{"compound": "Al4 As4 Ga1 P1", "space_group": "Cm, monoclinic", "method": "DFT (PBEsol)", "remark": "doubtful", "mean electron effective mass [m_e]": 0.32}
{"compound": "Cu2 Nb1 (11-20) surface", "space_group": "P6/mmm, hexagonal", "system": "6.4 Å film", "method": "r2SCAN+SOC", "work function [eV]": 4.79}
{"compound": "Cu4 Ni5 (001) surface", "space_group": "I4/mmm, tetragonal", "system": "3.5 Å film", "method": "DFT (PBEsol)", "mean distance to the nearest neighbour [Å]": 2.377, "distance between the film's outermost nuclei [Å]": 1.796, "shortest distance between two atoms [Å]": 2.344}
{"compound": "In3 La3 Pt2 Rh1", "space_group": "P31m, trigonal", "system": "lead dopant on an indium site, 1 in 9", "method": "DFT (PBEsol)", "density of states within about 0.4 eV of the Fermi level [states/eV per atom]": 0.685}
{"compound": "211 MAX phase Ti₂AlC", "system": "zinc dopant on a titanium site, 1 in 16", "method": "r2SCAN+rVV10", "substitution energy [eV]": 3.28}
{"compound": "Au1 Ga1 Se2 (101) surface", "space_group": "I-42m, tetragonal", "system": "10.3 Å film", "method": "HISS", "ionization energy [eV]": 6.83}
{"compound": "cinnabar (HgS)", "space_group": "P3221", "measured": "band gap = 2.0 eV (α (cinnabar, hexagonal))", "method": "r2SCAN+D3(BJ)", "theoretical widest gap near the Fermi level [eV]": 1.745, "theoretical gap between filled and empty levels [eV]": 1.745}
{"compound": "AgTl2AsSe4", "space_group": "P1", "system": "neutral H interstitial, 32-atom cell", "method": "DFT (PBEsol)", "largest shift of a host atom [Å]": 0.357}
{"compound": "O6 Ti2 V1", "space_group": "P4₂/mnm, tetragonal", "system": "neutral titanium-on-vanadium antisite defect, 36-atom cell", "method": "OFR2", "net spin moment of the cell [μB]": 3, "largest spin moment on one atom [μB]": 0.923}
{"compound": "P4 Rh6 Sc1", "space_group": "P-6, hexagonal", "system": "platinum dopant on a rhodium site (11-fold site), 1 in 18", "method": "DFT (PBEsol)", "density of states within about 0.4 eV of the Fermi level [states/eV per atom]": 0.451}
{"compound": "Ag6Al", "space_group": "R-3", "system": "(11-20) surface, 3.8 Å film", "method": "MS0", "remark": "doubtful: it includes the strain energy of another functional's geometry", "surface energy [J/m2]": 1.08}
{"compound": "Ge1 Ti2", "space_group": "P4/nmm, tetragonal", "system": "hafnium dopant on a titanium site (5-fold site), 1 in 16", "method": "r2SCAN-L", "density of states within about 0.4 eV of the Fermi level [states/eV per atom]": 0.860}
{"compound": "Ag1 Rh2 Se4", "space_group": "I4₁/amd, tetragonal", "system": "iodine dopant on a selenium site, 1 in 16", "method": "rev-vdW-DF2", "density of states within about 0.4 eV of the Fermi level [states/eV per atom]": 0.470}
{"compound": "Bi1 In3 Te6", "space_group": "P2₁/m, monoclinic", "system": "atomically thin sheet, 2 layers", "method": "rVV10", "work function [eV]": 4.63}
{"compound": "Ga3AlTeSe3", "space_group": "P3m1", "system": "neutral Al vacancy (next to 1 Ga and 3 Te), 64-atom cell", "method": "DFT-LDA", "remark": "doubtful: the moment doesn't fit the electron count, so bands are partly filled on this k-mesh", "net spin moment of the cell [μB]": 0.644, "largest spin moment on one atom [μB]": 0.097}
{"compound": "Ca2 In1 La1 Se4", "space_group": "P2/m, monoclinic", "method": "HSE06 hybrid DFT", "theoretical band gap [eV]": 0.41}
{"compound": "Hf3Rh2In3", "space_group": "P31m", "system": "neutral Rh-on-Hf antisite, 48-atom cell", "method": "r2SCAN-L", "density of states within about 0.4 eV of the Fermi level [states/eV per atom]": 0.470}
{"compound": "Ni1 Pt2 Zn1 (100) surface", "space_group": "I4/mmm, tetragonal", "system": "5.8 Å film", "method": "HSE06 hybrid DFT", "net magnetic moment [μB/atom]": 0.45}
{"compound": "Nb7B6S", "space_group": "P-1", "system": "close pair", "method": "HSE06 hybrid DFT", "density of states within about 0.4 eV of the Fermi level [states/eV per atom]": 0.304}
{"compound": "As1 P1 Sc2 (11-20) surface", "space_group": "R-3m, rhombohedral", "system": "3.8 Å film", "method": "HSE06 hybrid DFT", "theoretical smallest direct gap [eV]": 1.800}
{"compound": "Cu4 Nb1 Rh1", "space_group": "F-43m, cubic", "system": "molybdenum dopant on a niobium site, 1 in 4", "method": "MACE-MPA-0 (machine-learned potential)", "substitution energy [eV]": 1.31}
{"compound": "Mo2 Se8 Ta1 W1", "space_group": "Pmm2, orthorhombic", "method": "rev-vdW-DF2", "formation energy [eV/atom]": -0.68}
{"compound": "Zn4Se3Te", "space_group": "Pmm2", "system": "Sb substituting for Te, 1 in 4", "method": "rVV10", "remark": "doubtful: the moment doesn't fit the electron count, so bands are partly filled on this k-mesh", "net spin moment of the cell [μB]": 0.573, "largest spin moment on one atom [μB]": 0.102}
{"compound": "Ge2 Si3 (001) surface", "space_group": "C2/c, monoclinic", "system": "9.3 Å film, hydrogen-capped", "method": "PET-MAD-S 1.6 (machine-learned potential)", "surface energy relative to the bulk and H2 molecules [J/m²]": 0.406}
{"compound": "Ga2 La1 Y1", "space_group": "I4/mmm, tetragonal", "method": "HSE06 hybrid DFT", "theoretical band gap [eV]": 0.00}
{"compound": "Ge3 O8 Sn5", "space_group": "Pmm2, orthorhombic", "system": "atomically thin sheet, 1 layer", "method": "GW (G₀W₀@r2SCAN)", "theoretical band gap [eV]": 2.47}
{"compound": "Cu2 S2 Si1 Te2 Zn1", "space_group": "C2, monoclinic", "system": "selenium dopant on a tellurium site, 1 in 8", "method": "DFT (PBEsol)", "substitution energy [eV]": -0.50}
{"compound": "Ti3Pt2PdZn2Al", "space_group": "Amm2", "system": "(010) surface, 19.3 Å film", "method": "r2SCAN+SOC", "work function [eV]": 4.50}
{"compound": "Ba3 Co2 Cu1 La6", "space_group": "P-31m, trigonal", "method": "HSE06 hybrid DFT", "formation energy [eV/atom]": 0.08}
{"compound": "Al1 B6 Hf2 (10-10) surface", "space_group": "P6/mmm, hexagonal", "system": "4.6 Å film", "method": "DFT (PBEsol)", "work function [eV]": 4.33}
{"compound": "As1 Mg1 Ru1", "space_group": "Pnma, orthorhombic", "system": "neutral native arsenic interstitial, 24-atom cell, from the pure elements", "method": "r2SCAN meta-GGA", "formation energy [eV]": 3.00}
{"compound": "As3 Ca2 Rh4 Ti1", "space_group": "P-4m2, tetragonal", "system": "neutral native calcium interstitial, 30-atom cell", "method": "HSE06 hybrid DFT", "density of states within about 0.4 eV of the Fermi level [states/eV per atom]": 0.363}